* AgUNbO6 [P-31c]: DFT-r2SCAN Nb 4d electron count per atom (filled states) 2.5, centroid of the occupied Nb 4d PDOS (E_VBM = 0) -4.40 eV, O 2p electron count per atom (filled states) 4.6, centroid of the occupied O 2p PDOS (E_VBM = 0) -3.24 eV